Relaxed structures from a DFT study of a Ga vacancy near the interface of pseudomorphic Al0.5Ga0.5N on GaN(0001)

They can include metastable forms and reference structures, such as a clean host or a free molecule. Learned potentials proposed many of the starting structures, and made any amorphous part.

A periodic cell (Al40Ga119N160, net moment 1 μB), relaxed in r2SCAN:
319
Lattice="12.7344 0 0 0 11.0283 0 0 0 25.6158" pbc="T T T"
N 0 1.837 0.733
N 3.174 1.84 0.682
N 6.375 1.841 0.722
N 9.551 1.835 0.686
N 1.588 4.593 0.687
N 4.777 4.595 0.735
N 7.96 4.593 0.687
N 11.144 4.594 0.73
N 3.184 7.348 0.733
N 6.367 7.346 0.686
N 12.732 7.349 0.687
N 9.554 7.351 0.732
N 1.591 10.107 0.736
N 4.774 10.096 0.681
N 7.963 10.107 0.734
N 11.141 10.106 0.687
Ga 4.771 0.912 1.32
Ga 11.136 0.913 1.344
Ga 3.177 3.674 1.343
Ga 9.546 3.671 1.343
Ga 1.585 6.428 1.344
Ga 7.955 6.428 1.343
Ga 6.363 9.183 1.339
Ga 12.727 9.184 1.345
Ga 1.594 0.919 1.355
Ga 7.965 0.92 1.351
Ga 0.004 3.677 1.356
Ga 6.374 3.677 1.351
Ga 4.781 6.436 1.356
Ga 11.148 6.434 1.355
Ga 3.188 9.189 1.353
Ga 9.557 9.191 1.356
N 1.593 0.919 3.308
N 4.773 0.917 3.288
N 7.96 0.919 3.306
N 11.14 0.916 3.302
N 0.001 3.676 3.309
N 3.181 3.674 3.3
N 6.369 3.676 3.306
N 9.549 3.674 3.301
N 1.589 6.43 3.302
N 4.777 6.433 3.309
N 7.957 6.431 3.301
N 11.144 6.432 3.309
N 3.185 9.189 3.307
N 6.365 9.187 3.299
N 9.553 9.19 3.309
N 12.731 9.187 3.302
Ga 3.186 1.836 3.935
Ga 6.364 1.835 3.931
Ga 9.55 1.837 3.939
Ga 12.733 1.836 3.937
Ga 1.592 4.594 3.941
Ga 4.775 4.593 3.935
Ga 7.959 4.594 3.939
Ga 11.141 4.593 3.937
Ga 0 7.351 3.941
Ga 3.182 7.35 3.936
Ga 6.368 7.352 3.939
Ga 9.55 7.35 3.937
Ga 1.591 10.107 3.936
Ga 4.776 10.11 3.934
Ga 7.957 10.107 3.934
Ga 11.143 10.108 3.941
N -0.001 1.837 5.894
N 3.184 1.837 5.892
N 6.365 1.837 5.89
N 9.55 1.838 5.895
N 1.591 4.594 5.896
N 4.774 4.594 5.893
N 7.958 4.594 5.895
N 11.141 4.594 5.894
N -0.001 7.352 5.896
N 3.182 7.351 5.894
N 6.367 7.352 5.895
N 9.55 7.351 5.894
N 1.591 10.108 5.893
N 4.775 10.109 5.892
N 7.958 10.109 5.892
N 11.142 10.109 5.896
Ga 1.591 0.918 6.527
Ga 4.775 0.918 6.527
Ga 7.957 0.918 6.527
Ga 11.142 0.919 6.528
Ga 3.183 3.675 6.527
Ga 6.366 3.674 6.527
Ga 9.55 3.676 6.528
Ga 12.733 3.675 6.529
Ga 1.591 6.433 6.528
Ga 4.774 6.432 6.527
Ga 7.958 6.433 6.528
Ga 11.141 6.432 6.529
Ga 0 9.19 6.528
Ga 3.183 9.19 6.527
Ga 6.366 9.19 6.527
Ga 9.549 9.189 6.528
N 1.59 0.919 8.485
N 4.774 0.919 8.482
N 7.957 0.919 8.485
N 11.141 0.919 8.484
N 3.182 3.676 8.483
N 6.365 3.676 8.485
N 9.549 3.676 8.483
N 12.733 3.676 8.486
N 1.591 6.433 8.484
N 4.774 6.433 8.485
N 7.958 6.433 8.483
N 11.141 6.433 8.486
N -0.001 9.191 8.484
N 3.182 9.191 8.485
N 6.366 9.191 8.482
N 9.549 9.19 8.486
Ga 3.183 1.839 9.117
Ga 6.364 1.838 9.119
Ga 9.55 1.839 9.117
Ga 12.732 1.837 9.119
Ga 1.592 4.596 9.117
Ga 4.773 4.595 9.119
Ga 7.958 4.596 9.117
Ga 11.14 4.595 9.12
Ga 0 7.353 9.117
Ga 3.181 7.352 9.119
Ga 6.367 7.353 9.116
Ga 9.548 7.352 9.12
Ga 1.59 10.109 9.119
Ga 4.775 10.11 9.116
Ga 7.956 10.109 9.119
Ga 11.142 10.11 9.117
N 3.184 1.84 11.072
N 6.363 1.838 11.077
N 9.551 1.84 11.072
N 12.73 1.838 11.078
N 1.592 4.597 11.072
N 4.771 4.595 11.077
N 7.959 4.597 11.072
N 11.138 4.595 11.077
N 0 7.354 11.072
N 3.179 7.352 11.076
N 6.368 7.355 11.071
N 9.547 7.352 11.077
N 1.588 10.109 11.077
N 4.776 10.112 11.071
N 7.955 10.109 11.077
N 11.143 10.111 11.071
Ga 1.591 0.921 11.705
Ga 4.772 0.919 11.715
Ga 7.958 0.921 11.705
Ga 11.138 0.918 11.714
Ga -0.001 3.678 11.704
Ga 3.18 3.676 11.715
Ga 6.367 3.678 11.705
Ga 9.547 3.676 11.715
Ga 1.588 6.434 11.715
Ga 4.775 6.436 11.704
Ga 7.955 6.433 11.715
Ga 11.142 6.435 11.705
Ga 3.184 9.192 11.704
Ga 6.363 9.19 11.715
Ga 9.55 9.192 11.704
Ga 12.73 9.19 11.715
N 1.622 0.94 13.658
N 4.742 0.903 13.681
N 7.989 0.94 13.658
N 11.109 0.902 13.68
N 0.029 3.697 13.657
N 3.151 3.661 13.682
N 6.398 3.697 13.658
N 9.518 3.66 13.681
N 1.559 6.418 13.681
N 7.926 6.418 13.681
N 4.806 6.455 13.656
N 11.172 6.453 13.658
N 3.215 9.211 13.657
N 6.334 9.175 13.681
N 9.581 9.21 13.657
N 12.701 9.174 13.68
Al 3.183 1.84 14.263
Ga 6.367 1.841 14.275
Al 9.549 1.84 14.262
Ga 12.732 1.841 14.273
Al 1.589 4.599 14.261
Ga 4.776 4.601 14.273
Al 7.958 4.598 14.263
Ga 11.142 4.598 14.276
Ga 3.184 7.356 14.276
Al 6.366 7.355 14.264
Ga 9.55 7.355 14.276
Al 12.733 7.354 14.264
Ga 1.591 10.11 14.273
Al 4.774 10.112 14.263
Ga 7.959 10.111 14.274
Al 11.141 10.111 14.263
N 3.149 1.822 16.16
N 9.517 1.822 16.157
N 0.025 1.859 16.23
N 6.395 1.858 16.234
N 1.554 4.581 16.156
N 4.805 4.62 16.23
N 7.926 4.58 16.158
N 11.17 4.614 16.235
N 6.333 7.338 16.158
N 12.699 7.335 16.159
N 3.212 7.374 16.234
N 9.579 7.371 16.234
N 1.619 10.127 16.229
N 4.742 10.095 16.158
N 7.989 10.128 16.23
N 11.108 10.092 16.158
Al 1.59 0.921 16.788
Ga 4.768 0.916 16.803
Al 7.963 0.922 16.796
Ga 11.132 0.915 16.802
Al 0.002 3.681 16.799
Ga 3.175 3.682 16.792
Al 6.37 3.684 16.796
Ga 9.54 3.673 16.805
Ga 1.583 6.434 16.805
Al 4.779 6.443 16.802
Ga 7.949 6.433 16.805
Al 11.145 6.437 16.8
Al 3.188 9.198 16.801
Ga 6.358 9.19 16.807
Al 9.554 9.195 16.799
Ga 12.725 9.187 16.804
N 1.619 0.937 18.678
N 7.994 0.937 18.685
N 0.035 3.696 18.694
N 3.152 3.671 18.748
N 6.398 3.705 18.686
N 4.809 6.463 18.697
N 11.177 6.453 18.694
N 3.217 9.22 18.691
N 9.586 9.211 18.693
N 4.741 0.91 18.774
N 11.108 0.9 18.762
N 9.516 3.658 18.765
N 1.559 6.419 18.764
N 7.925 6.419 18.764
N 6.337 9.181 18.76
N 12.701 9.172 18.764
Ga 0.005 1.841 19.329
Al 3.175 1.842 19.283
Ga 6.367 1.841 19.325
Al 9.542 1.834 19.331
Al 1.587 4.597 19.329
Ga 4.783 4.608 19.328
Al 7.951 4.596 19.332
Ga 11.148 4.599 19.334
Ga 3.19 7.37 19.341
Al 6.362 7.361 19.34
Ga 9.557 7.357 19.333
Al 12.728 7.35 19.332
Ga 1.601 10.114 19.334
Ga 7.965 10.115 19.335
Al 11.137 10.106 19.332
Al 4.772 10.12 19.366
N 9.531 1.814 21.226
N 2.924 1.95 21.151
N 6.603 1.975 21.233
N 1.549 4.581 21.225
N 7.934 4.588 21.227
N 6.345 7.326 21.231
N 12.694 7.328 21.226
N 4.741 9.947 21.208
N 11.108 10.084 21.226
N 0.018 1.852 21.295
N 4.806 4.628 21.295
N 11.174 4.61 21.297
N 3.2 7.363 21.303
N 9.588 7.369 21.296
N 1.614 10.12 21.299
N 8.002 10.119 21.297
Al 1.551 0.887 21.891
Al 7.997 0.893 21.882
Ga 11.132 0.904 21.869
Al 0.003 3.675 21.867
Ga 3.185 3.719 21.887
Al 6.371 3.725 21.885
Ga 9.542 3.667 21.866
Ga 1.576 6.434 21.869
Ga 7.957 6.439 21.87
Al 11.146 6.431 21.868
Al 4.78 6.456 21.867
Al 3.187 9.2 21.881
Ga 6.354 9.203 21.873
Al 9.559 9.186 21.869
Ga 12.72 9.176 21.868
N 1.619 0.932 23.77
N 8.006 0.931 23.767
N 11.109 0.894 23.828
N 0.036 3.693 23.763
N 3.147 3.666 23.831
N 6.404 3.708 23.769
N 9.517 3.652 23.826
N 1.552 6.41 23.829
N 7.93 6.411 23.829
N 4.811 6.454 23.765
N 11.179 6.45 23.764
N 3.208 9.2 23.774
N 6.345 9.159 23.832
N 9.59 9.208 23.765
N 12.698 9.167 23.828
N 4.745 0.898 23.997
Al 3.159 1.848 24.393
Ga 6.387 1.846 24.367
Al 9.552 1.834 24.406
Ga 12.732 1.84 24.4
Al 1.582 4.596 24.406
Ga 4.782 4.603 24.404
Al 7.962 4.595 24.406
Ga 11.147 4.596 24.394
Ga 3.185 7.349 24.397
Al 6.369 7.346 24.403
Al 12.729 7.348 24.405
Ga 9.558 7.353 24.397
Ga 1.596 10.103 24.404
Al 4.776 10.079 24.381
Ga 7.965 10.104 24.4
Al 11.14 10.103 24.405

A periodic cell (Al40Ga119N160, charge +2, net moment 1 μB), relaxed in r2SCAN:
319
Lattice="12.7344 0 0 0 11.0283 0 0 0 25.6158" pbc="T T T"
N 3.192 1.799 0.604
N 6.334 1.795 0.613
N 9.544 1.817 0.669
N 12.733 1.818 0.734
N 1.592 4.562 0.675
N 4.769 4.569 0.716
N 7.952 4.568 0.667
N 11.143 4.575 0.72
N -0.001 7.326 0.683
N 3.181 7.32 0.737
N 6.359 7.324 0.685
N 9.55 7.332 0.727
N 1.585 10.083 0.743
N 4.763 10.082 0.655
N 7.959 10.087 0.725
N 11.139 10.087 0.683
Ga 1.599 0.901 1.348
Ga 4.768 0.886 1.321
Ga 7.947 0.904 1.321
Ga 3.179 3.635 1.329
Ga 6.369 3.635 1.319
Ga 9.541 3.652 1.339
Ga 7.952 6.403 1.345
Ga 6.362 9.163 1.34
Ga 11.125 0.893 1.351
Ga 12.732 3.66 1.365
Ga 1.581 6.402 1.358
Ga 4.78 6.41 1.367
Ga 11.142 6.414 1.36
Ga 3.184 9.163 1.365
Ga 9.553 9.171 1.361
Ga 12.716 9.16 1.361
N 1.596 0.905 3.292
N 4.769 0.9 3.269
N 7.949 0.909 3.275
N 11.136 0.902 3.297
N 3.179 3.649 3.278
N 6.365 3.649 3.271
N -0.001 3.661 3.305
N 9.546 3.659 3.29
N 1.587 6.411 3.302
N 4.774 6.412 3.307
N 7.953 6.413 3.294
N 11.142 6.418 3.305
N 3.184 9.172 3.304
N 6.359 9.173 3.289
N 9.549 9.176 3.305
N 12.729 9.171 3.304
Ga 3.185 1.819 3.939
Ga 6.361 1.819 3.929
Ga 9.542 1.823 3.932
Ga 12.731 1.821 3.937
Ga 1.593 4.574 3.943
Ga 4.775 4.569 3.927
Ga 7.953 4.575 3.93
Ga 11.137 4.579 3.941
Ga 3.181 7.332 3.944
Ga 6.366 7.336 3.94
Ga 9.546 7.335 3.939
Ga 12.732 7.334 3.949
Ga 1.589 10.094 3.939
Ga 4.774 10.095 3.938
Ga 7.952 10.098 3.928
Ga 11.138 10.094 3.947
N 0 1.828 5.89
N 3.184 1.828 5.889
N 6.362 1.828 5.882
N 9.547 1.828 5.885
N 1.594 4.583 5.893
N 4.774 4.582 5.882
N 7.953 4.584 5.884
N 11.141 4.585 5.892
N 0 7.343 5.898
N 3.182 7.343 5.894
N 6.365 7.344 5.891
N 9.548 7.343 5.89
N 1.591 10.102 5.891
N 4.773 10.103 5.889
N 7.955 10.103 5.882
N 11.142 10.101 5.896
Ga 1.591 0.911 6.531
Ga 4.774 0.911 6.53
Ga 7.955 0.911 6.525
Ga 11.14 0.912 6.527
Ga -0.001 3.666 6.53
Ga 3.185 3.666 6.53
Ga 6.364 3.666 6.527
Ga 9.547 3.667 6.523
Ga 1.591 6.423 6.532
Ga 4.774 6.421 6.526
Ga 7.957 6.423 6.524
Ga 11.139 6.425 6.53
Ga 0 9.183 6.531
Ga 3.182 9.183 6.53
Ga 6.365 9.184 6.525
Ga 9.546 9.182 6.525
N 1.593 0.919 8.489
N 4.774 0.919 8.486
N 7.956 0.919 8.483
N 11.143 0.92 8.483
N 0.001 3.674 8.489
N 3.184 3.673 8.487
N 6.364 3.674 8.486
N 9.55 3.676 8.478
N 1.592 6.43 8.487
N 4.774 6.429 8.484
N 7.958 6.432 8.479
N 11.142 6.433 8.486
N 0.002 9.191 8.486
N 3.183 9.191 8.489
N 6.365 9.191 8.481
N 9.549 9.19 8.482
Ga 0 1.836 9.122
Ga 3.185 1.838 9.123
Ga 6.365 1.837 9.12
Ga 9.551 1.839 9.111
Ga 1.595 4.594 9.12
Ga 4.773 4.594 9.122
Ga 7.96 4.596 9.111
Ga 11.14 4.594 9.114
Ga 0.001 7.353 9.115
Ga 3.183 7.352 9.116
Ga 6.368 7.353 9.111
Ga 9.548 7.352 9.115
Ga 1.591 10.111 9.124
Ga 4.777 10.112 9.119
Ga 7.957 10.109 9.114
Ga 11.142 10.11 9.113
N 0.004 1.841 11.088
N 3.187 1.847 11.087
N 6.363 1.843 11.085
N 9.554 1.847 11.069
N 1.599 4.602 11.084
N 4.771 4.602 11.088
N 7.963 4.606 11.069
N 11.141 4.601 11.076
N 0.004 7.361 11.074
N 3.183 7.36 11.079
N 6.37 7.362 11.07
N 9.549 7.359 11.076
N 1.591 10.12 11.089
N 4.778 10.123 11.081
N 7.958 10.115 11.075
N 11.144 10.117 11.072
Ga 1.599 0.93 11.719
Ga 4.772 0.928 11.725
Ga 7.964 0.925 11.696
Ga 11.14 0.924 11.706
Ga 0 3.686 11.698
Ga 3.184 3.68 11.725
Ga 6.373 3.688 11.696
Ga 9.549 3.684 11.706
Ga 1.592 6.444 11.709
Ga 4.779 6.448 11.7
Ga 7.957 6.442 11.709
Ga 11.143 6.442 11.697
Ga 3.187 9.199 11.701
Ga 6.369 9.198 11.708
Ga 9.551 9.199 11.699
Ga 12.731 9.197 11.709
N 4.742 0.922 13.715
N 7.997 0.949 13.654
N 11.113 0.915 13.679
N 1.636 0.955 13.7
N 0.032 3.711 13.658
N 3.157 3.668 13.719
N 6.407 3.715 13.655
N 9.522 3.674 13.678
N 1.565 6.436 13.684
N 7.928 6.435 13.682
N 4.811 6.477 13.663
N 11.175 6.467 13.657
N 3.219 9.223 13.662
N 6.339 9.191 13.68
N 9.582 9.225 13.659
N 12.704 9.188 13.684
Al 1.585 4.62 14.246
Al 3.191 1.854 14.302
Ga 6.387 1.862 14.253
Al 9.555 1.856 14.251
Ga 12.726 1.858 14.258
Ga 4.795 4.625 14.253
Al 7.968 4.618 14.253
Ga 11.141 4.613 14.264
Ga 3.188 7.372 14.274
Al 6.375 7.378 14.262
Ga 9.553 7.37 14.267
Al 12.732 7.367 14.252
Ga 1.595 10.11 14.265
Al 4.782 10.117 14.253
Ga 7.961 10.125 14.272
Al 11.141 10.125 14.254
N 9.525 1.843 16.151
N 0.019 1.878 16.227
N 6.426 1.888 16.217
N 1.547 4.615 16.151
N 7.936 4.606 16.152
N 11.174 4.631 16.23
N 4.827 4.658 16.223
N 3.217 7.401 16.25
N 6.343 7.373 16.169
N 9.583 7.391 16.232
N 12.698 7.35 16.156
N 1.623 10.125 16.241
N 4.75 10.1 16.158
N 7.984 10.147 16.242
N 11.108 10.11 16.157
N 3.162 1.844 16.299
Al 1.536 0.903 16.748
Ga 3.185 3.791 16.727
Ga 4.87 0.897 16.756
Al 7.983 0.945 16.796
Ga 11.124 0.932 16.791
Al 6.391 3.71 16.788
Ga 9.545 3.695 16.793
Al 12.731 3.701 16.785
Ga 1.58 6.47 16.793
Al 4.795 6.481 16.795
Ga 7.957 6.456 16.8
Al 11.141 6.452 16.788
Al 3.202 9.22 16.818
Ga 6.363 9.214 16.83
Al 9.552 9.211 16.793
Ga 12.712 9.194 16.789
N 1.617 0.942 18.681
N 8.01 0.963 18.679
Al 3.205 1.874 18.687
N 0.046 3.712 18.689
N 3.165 3.713 18.742
N 6.41 3.74 18.673
N 4.818 6.497 18.695
N 11.177 6.468 18.687
N 9.583 9.233 18.69
N 3.245 9.265 18.742
N 4.78 0.948 18.751
N 11.124 0.92 18.758
N 9.521 3.684 18.758
N 1.569 6.441 18.764
N 7.92 6.461 18.764
N 6.298 9.244 18.824
N 12.701 9.185 18.758
Ga 0.006 1.864 19.31
Al 9.551 1.86 19.322
Al 1.589 4.617 19.302
Ga 4.819 4.64 19.295
Al 7.96 4.632 19.327
Ga 11.147 4.617 19.323
Ga 3.201 7.386 19.325
Al 6.365 7.407 19.34
Ga 9.559 7.381 19.327
Al 12.723 7.359 19.313
Ga 1.589 10.111 19.314
Al 11.134 10.124 19.319
Ga 7.973 10.155 19.333
Ga 6.414 1.895 19.401
Al 4.759 10.223 19.412
N 9.574 1.833 21.212
N 1.574 4.573 21.207
N 7.946 4.649 21.218
N 12.692 7.315 21.211
N 6.328 7.422 21.236
N 11.111 10.096 21.217
N 0.09 1.85 21.279
N 6.566 1.966 21.259
N 11.197 4.607 21.286
N 4.842 4.672 21.265
N 3.222 7.392 21.296
N 9.598 7.391 21.29
N 1.591 10.079 21.283
N 8.006 10.153 21.294
N 4.67 10.284 21.453
Al 7.974 0.964 21.829
Al 6.419 3.676 21.832
Ga 9.538 3.683 21.846
Ga 11.118 0.911 21.865
Al 0.01 3.671 21.869
Ga 3.221 4.024 21.945
Al 11.136 6.422 21.862
Ga 1.567 6.47 21.866
Al 4.816 6.507 21.87
Ga 7.962 6.471 21.865
Ga 12.669 9.138 21.869
Al 3.129 9.175 21.921
Al 9.555 9.203 21.865
Ga 6.397 9.267 21.921
Al 1.381 0.729 21.969
N 4.265 0.508 22.14
N 4.618 0.683 23.528
N 8.013 0.909 23.733
N 6.398 3.684 23.733
N 1.591 0.898 23.768
N 11.112 0.88 23.817
N 3.155 3.612 23.78
N 9.516 3.64 23.806
N 0.033 3.671 23.753
N 1.55 6.372 23.813
N 4.809 6.43 23.758
N 7.927 6.399 23.82
N 11.175 6.435 23.753
N 3.179 9.139 23.787
N 6.348 9.134 23.847
N 12.69 9.141 23.82
N 9.589 9.196 23.757
Ga 6.393 1.81 24.25
Al 3.156 1.779 24.332
Al 9.546 1.825 24.393
Ga 12.704 1.836 24.424
Al 1.559 4.563 24.416
Ga 4.819 4.581 24.409
Al 7.964 4.577 24.39
Ga 11.135 4.584 24.393
Ga 3.176 7.294 24.421
Al 6.378 7.317 24.415
Ga 9.556 7.342 24.399
Al 12.718 7.319 24.413
Ga 1.578 10.046 24.441
Al 4.76 9.98 24.399
Ga 7.978 10.097 24.404
Al 11.131 10.087 24.412

A periodic cell (Al40Ga119N160, charge +1, net moment 2 μB), relaxed in r2SCAN:
319
Lattice="12.7344 0 0 0 11.0283 0 0 0 25.6158" pbc="T T T"
N -0.001 1.839 0.732
N 3.174 1.841 0.69
N 6.371 1.841 0.726
N 9.549 1.837 0.685
N 1.588 4.595 0.685
N 4.776 4.598 0.735
N 7.958 4.595 0.685
N 11.143 4.596 0.728
N 6.365 7.349 0.686
N 3.183 7.351 0.733
N 9.552 7.353 0.73
N 12.731 7.351 0.685
N 1.591 10.109 0.737
N 4.772 10.099 0.693
N 7.961 10.109 0.736
N 11.14 10.108 0.685
Ga 4.768 0.915 1.344
Ga 11.135 0.914 1.35
Ga 9.546 3.673 1.348
Ga 7.955 6.43 1.349
Ga 1.589 0.919 1.366
Ga 7.968 0.92 1.361
Ga 0.002 3.68 1.361
Ga 3.175 3.681 1.353
Ga 6.373 3.684 1.361
Ga 1.582 6.43 1.35
Ga 4.78 6.439 1.364
Ga 11.147 6.435 1.359
Ga 3.181 9.188 1.367
Ga 6.367 9.182 1.354
Ga 9.558 9.191 1.363
Ga 12.724 9.184 1.351
N 1.592 0.92 3.311
N 4.772 0.918 3.296
N 7.959 0.92 3.308
N 11.139 0.918 3.302
N 0 3.677 3.309
N 3.18 3.675 3.303
N 6.368 3.676 3.307
N 9.548 3.675 3.301
N 1.588 6.432 3.302
N 4.776 6.434 3.311
N 7.956 6.432 3.302
N 11.143 6.434 3.308
N 3.184 9.191 3.312
N 6.364 9.188 3.304
N 9.552 9.191 3.31
N 12.73 9.189 3.303
Ga 3.184 1.838 3.945
Ga 6.364 1.837 3.941
Ga 9.551 1.839 3.945
Ga 12.731 1.838 3.943
Ga 1.59 4.596 3.947
Ga 4.774 4.595 3.943
Ga 7.96 4.595 3.945
Ga 11.14 4.595 3.942
Ga -0.001 7.352 3.946
Ga 3.181 7.35 3.945
Ga 6.368 7.351 3.948
Ga 9.549 7.351 3.942
Ga 1.588 10.108 3.944
Ga 4.775 10.11 3.946
Ga 7.958 10.109 3.943
Ga 11.142 10.11 3.947
N 3.183 1.838 5.896
N 6.365 1.838 5.894
N 9.549 1.838 5.897
N 12.733 1.838 5.896
N 1.591 4.595 5.898
N 4.774 4.595 5.896
N 7.958 4.595 5.897
N 11.141 4.595 5.895
N -0.001 7.352 5.898
N 3.182 7.352 5.897
N 6.366 7.352 5.899
N 9.549 7.352 5.896
N 1.59 10.109 5.896
N 4.774 10.11 5.897
N 7.957 10.109 5.896
N 11.141 10.109 5.898
Ga 1.59 0.919 6.533
Ga 4.774 0.919 6.533
Ga 7.957 0.919 6.532
Ga 11.141 0.919 6.533
Ga 3.182 3.676 6.533
Ga 6.365 3.675 6.532
Ga 9.55 3.676 6.532
Ga 12.732 3.676 6.533
Ga 1.59 6.433 6.533
Ga 4.774 6.433 6.533
Ga 7.958 6.433 6.533
Ga 11.14 6.433 6.532
Ga 3.182 9.19 6.533
Ga 6.366 9.191 6.533
Ga 9.549 9.19 6.532
Ga 12.733 9.19 6.533
N 1.59 0.919 8.489
N 4.774 0.919 8.486
N 7.957 0.919 8.488
N 11.141 0.919 8.486
N 3.182 3.676 8.486
N 6.365 3.676 8.488
N 9.549 3.676 8.486
N 12.732 3.676 8.488
N 1.59 6.433 8.486
N 4.773 6.433 8.489
N 7.957 6.433 8.486
N 11.14 6.433 8.488
N -0.001 9.191 8.486
N 3.182 9.19 8.489
N 6.365 9.191 8.486
N 9.548 9.19 8.488
Ga 3.183 1.839 9.12
Ga 6.364 1.837 9.122
Ga 9.55 1.839 9.119
Ga 12.732 1.838 9.121
Ga 1.591 4.596 9.119
Ga 4.773 4.594 9.122
Ga 7.958 4.596 9.119
Ga 11.14 4.595 9.121
Ga -0.001 7.353 9.119
Ga 3.181 7.352 9.121
Ga 6.367 7.353 9.119
Ga 9.548 7.352 9.121
Ga 1.589 10.109 9.122
Ga 4.775 10.11 9.12
Ga 7.956 10.109 9.122
Ga 11.142 10.11 9.118
N 3.184 1.839 11.075
N 6.363 1.837 11.081
N 9.551 1.84 11.074
N 12.73 1.837 11.08
N 1.593 4.596 11.074
N 4.771 4.594 11.081
N 7.959 4.596 11.074
N 11.138 4.594 11.079
N 0 7.353 11.074
N 3.179 7.352 11.08
N 6.368 7.354 11.074
N 9.547 7.351 11.079
N 1.588 10.108 11.081
N 4.776 10.111 11.075
N 7.955 10.108 11.081
N 11.143 10.111 11.073
Ga 1.591 0.92 11.704
Ga 4.772 0.918 11.715
Ga 7.959 0.92 11.704
Ga 11.139 0.918 11.713
Ga -0.001 3.677 11.703
Ga 3.18 3.675 11.715
Ga 6.367 3.677 11.704
Ga 9.548 3.675 11.714
Ga 1.588 6.433 11.713
Ga 4.775 6.435 11.702
Ga 7.956 6.433 11.714
Ga 11.142 6.434 11.704
Ga 3.184 9.191 11.704
Ga 6.364 9.19 11.714
Ga 9.551 9.191 11.703
Ga 12.73 9.189 11.713
N 1.622 0.939 13.661
N 4.743 0.902 13.686
N 7.989 0.939 13.66
N 11.11 0.901 13.681
N 0.029 3.696 13.658
N 3.151 3.659 13.684
N 6.398 3.695 13.66
N 9.519 3.659 13.682
N 1.559 6.416 13.682
N 7.927 6.416 13.682
N 4.806 6.453 13.657
N 11.173 6.452 13.659
N 3.215 9.209 13.661
N 6.334 9.173 13.684
N 9.582 9.209 13.658
N 12.701 9.172 13.681
Al 3.182 1.839 14.259
Ga 6.368 1.84 14.269
Al 9.551 1.84 14.258
Ga 12.732 1.841 14.268
Al 1.589 4.597 14.257
Ga 4.776 4.599 14.267
Al 7.96 4.597 14.258
Ga 11.142 4.597 14.271
Ga 3.183 7.352 14.268
Al 6.367 7.352 14.257
Ga 9.551 7.353 14.271
Al 12.733 7.353 14.259
Ga 1.589 10.109 14.266
Al 4.775 10.11 14.259
Ga 7.961 10.11 14.267
Al 11.142 10.11 14.258
N 3.151 1.82 16.163
N 9.519 1.821 16.156
N 0.027 1.857 16.23
N 6.396 1.857 16.238
N 1.555 4.578 16.155
N 4.805 4.617 16.229
N 7.928 4.578 16.156
N 11.171 4.613 16.234
N 6.334 7.333 16.156
N 12.7 7.334 16.158
N 3.211 7.369 16.231
N 9.58 7.37 16.233
N 1.617 10.126 16.228
N 4.742 10.093 16.164
N 7.991 10.126 16.229
N 11.109 10.091 16.157
Al 1.588 0.919 16.781
Ga 4.769 0.918 16.787
Al 7.968 0.92 16.784
Ga 11.134 0.914 16.794
Al 0.002 3.679 16.792
Ga 3.174 3.682 16.784
Al 6.371 3.687 16.784
Ga 9.543 3.673 16.796
Ga 1.581 6.43 16.795
Al 4.779 6.439 16.791
Ga 7.952 6.43 16.795
Al 11.146 6.435 16.793
Al 3.18 9.191 16.782
Ga 6.366 9.184 16.785
Al 9.556 9.192 16.791
Ga 12.724 9.185 16.796
N 1.621 0.934 18.677
N 7.998 0.936 18.68
N 0.035 3.695 18.691
N 3.153 3.667 18.747
N 6.4 3.706 18.681
N 4.809 6.46 18.692
N 11.176 6.452 18.691
N 3.21 9.211 18.68
N 6.341 9.174 18.749
N 9.586 9.211 18.69
N 4.745 0.905 18.785
N 11.11 0.899 18.758
N 9.517 3.658 18.761
N 1.558 6.416 18.76
N 7.927 6.418 18.76
N 12.701 9.171 18.761
Ga 0.004 1.841 19.32
Al 3.171 1.843 19.276
Ga 6.379 1.848 19.291
Al 9.549 1.836 19.32
Al 1.586 4.594 19.321
Ga 4.782 4.606 19.319
Al 7.956 4.597 19.32
Ga 11.149 4.599 19.326
Al 12.727 7.349 19.324
Ga 3.186 7.358 19.321
Al 6.364 7.353 19.322
Ga 9.56 7.357 19.324
Ga 1.595 10.113 19.321
Al 4.771 10.103 19.278
Ga 7.97 10.114 19.319
Al 11.138 10.107 19.324
N 9.533 1.821 21.218
N 2.937 1.939 21.152
N 6.633 1.994 21.213
N 1.552 4.579 21.22
N 7.935 4.592 21.219
N 6.337 7.332 21.222
N 12.695 7.33 21.221
N 4.738 9.853 21.158
N 11.107 10.088 21.221
N 0.02 1.855 21.289
N 4.806 4.628 21.291
N 11.176 4.612 21.292
N 3.204 7.363 21.291
N 9.588 7.372 21.291
N 1.613 10.123 21.293
N 8 10.123 21.291
Al 1.544 0.891 21.889
Al 8.023 0.893 21.884
Ga 11.136 0.906 21.867
Al 0.001 3.677 21.864
Ga 3.184 3.717 21.885
Al 6.375 3.75 21.885
Ga 9.548 3.674 21.864
Ga 1.568 6.428 21.866
Ga 7.965 6.44 21.867
Al 11.147 6.432 21.864
Al 4.777 6.452 21.866
Al 3.131 9.166 21.892
Ga 6.404 9.176 21.888
Al 9.566 9.186 21.866
Ga 12.712 9.176 21.866
N 1.619 0.934 23.767
N 8.004 0.933 23.764
N 11.107 0.897 23.823
N 0.035 3.695 23.759
N 3.147 3.667 23.828
N 6.402 3.71 23.765
N 9.516 3.655 23.822
N 1.553 6.414 23.823
N 7.928 6.414 23.823
N 4.81 6.457 23.761
N 11.178 6.454 23.759
N 3.209 9.206 23.769
N 6.341 9.164 23.83
N 9.587 9.211 23.76
N 12.698 9.17 23.824
N 4.742 0.898 24.041
Al 9.556 1.84 24.409
Ga 12.727 1.846 24.403
Al 3.135 1.863 24.414
Ga 6.408 1.862 24.388
Al 1.578 4.6 24.408
Ga 4.779 4.605 24.41
Al 7.965 4.599 24.409
Ga 11.147 4.6 24.396
Ga 3.183 7.343 24.404
Al 6.369 7.341 24.41
Ga 9.56 7.356 24.399
Al 12.727 7.35 24.407
Ga 1.588 10.108 24.413
Al 4.772 10.054 24.417
Ga 7.971 10.107 24.411
Al 11.139 10.106 24.407
